Calculated properties

Within r2SCAN+U, LaBi3Mn4O12 in Pm is found to have a heat of formation of -2.01 eV atom⁻¹.
Within r2SCAN, NiRhGe2 in Pmc21 is found to have an electron occupation of the 3d subshell per nickel atom of 8.9, a mean energy of the filled nickel 3d states measured from the Fermi level of -2.26 eV, an electron occupation of the 4d subshell per rhodium atom of 8.4, a mean energy of the filled rhodium 4d states measured from the Fermi level of -2.93 eV, an electron occupation of the 4s subshell per germanium atom of 1.4 and a mean energy of the filled germanium 4s states measured from the Fermi level of -9.05 eV.
Dy2AlGe2 in P4/mbm was studied in r2SCAN, where its Re εr at 633 nm wavelength equals 12 and its Im(ε) at 633 nm equals 27.
CsKNp2O7 in P4/mmm was studied in r2SCAN, where its energy above the convex hull equals 28 meV/atom, its atomization energy per atom equals 5.58 eV atom⁻¹, its density ρ equals 6.54 g/cm³ and its spin-orbit-corrected formation energy per atom equals -2.886 eV atom⁻¹.
Within r2SCAN, SrMgNi2In4 in Amm2 is found to have a bare plasma frequency ωpl of 4.37 eV, a root-mean-square Fermi velocity of 6.28 ×10⁵ m/s, a ρ0 × λ of 17.2 ×10⁻¹⁶ Ω m², a minimum unscreened plasma frequency of 3.82 eV, a largest principal value of ωp of 4.73 eV and a figure of merit ρλ along the optimal transport axis of 14.6 ×10⁻¹⁶ Ω m².
Within r2SCAN, LiBaGdS3 in Cmcm is found to have a zz component of the Li electric-field-gradient tensor in its principal axis system of -0.043 ×10²¹ V/m², a Li quadrupolar asymmetry parameter ηQ of 0.18, a magnitude of the Li quadrupole coupling constant of 0.041 MHz, a highest NQR transition frequency for Li of 0.021 MHz, a zz component of the Ba electric-field-gradient tensor in its principal axis system of 1.19 ×10²¹ V/m² and a Ba quadrupolar asymmetry parameter ηQ of 0.56.
ordered Cd0.5Zn0.5Te in I-42d was studied in r2SCAN+rVV10, where its mean Bader charge on cadmium atoms equals 0.60 e, its mean Bader charge on zinc atoms equals 0.61 e and its mean Bader charge on tellurium atoms equals -0.60 e.
C22H24CuN4O4 in P-1 was studied in r2SCAN+rVV10, where its electron DOS effective mass equals 12 m₀, its electron effective density of states (Nc) at 300 K equals 1e+21 per cm³, its energy separation to the next conduction band of the same spin equals 1.39 eV, its absolute energy difference between the majority- and minority-spin conduction band edges equals 1.41 eV, its hole effective mass equals 40 m₀ and its density of states effective mass of holes equals 9.4 m₀.
Sc3RuPt2Ga3 in P-62m was studied in r2SCAN, where its K0 equals 137 GPa.
Within r2SCAN+U, Ca2FeAsO6 in P4mm is found to have an electron occupation of the 3d subshell per iron atom of 5.7, a VBM-referenced center of mass of the occupied Fe 3d partial DOS of -5.46 eV, an electron occupation of the 4s subshell per arsenic atom of 0.6, a VBM-referenced center of mass of the occupied As 4s partial DOS of -9.69 eV, an electron occupation of the 4p subshell per arsenic atom of 1.1 and a VBM-referenced center of mass of the occupied As 4p partial DOS of -5.87 eV.
Fe3Pd12Ga in P4/mmm was studied in r2SCAN, where its (ρλ)_max (worst transport axis) equals 20.1 ×10⁻¹⁶ Ω m² and its spin polarization of the current equals 46 %.
Ba3OSe2 in C2/c was studied in r2SCAN, where its r²SCAN energy gap without spin-orbit interaction equals 3.03 eV.
Ba3PtAl10O20 in C2/m was studied in r2SCAN + spin-orbit coupling, where its spin splitting of the valence band equals 0.00 meV, its valence-band spin-splitting coefficient α equals 0.00 eV Å, its energy separation of the spin-split conduction bands equals 0.00 meV and its coefficient α of the linear-in-k spin splitting in the conduction band equals 0.00 eV Å.
Within r2SCAN, Ti5Al3 in Cmmm is found to have an elastic modulus c11 of 132 GPa, an elastic modulus c12 of 73.2 GPa, an elastic modulus c13 of 98.3 GPa, an elastic modulus c22 of 173 GPa, an elastic modulus c23 of 81.9 GPa and an elastic modulus c33 of 170 GPa.
Within r2SCAN, ordered Mg0.75Zn0.25O in R-3m is found to have a bulk/shear modulus ratio of 1.56, a longitudinal elastic wave velocity (vl) of 8.47 km/s, a transverse elastic wave velocity vt of 4.98 km/s, a vm of 5.52 km/s, a Debye temperature of 779 K and a glass limit of κ_lat of 2.3 W/(m·K).
SrLaSi3 in Cmcm was studied in r2SCAN, where its unscreened free-electron (Drude) plasma energy equals 3.12 eV, its unscreened plasma energy (minimum over polarisation directions) equals 2.01 eV, its lowest plasmon excitation energy equals 13.38 eV, its solar absorptance of an opaque sample equals 47 %, its visible light transmission (VLT) through a 10 nm film equals 40 % and its bandwidth of hyperbolic dispersion equals 0.00 eV.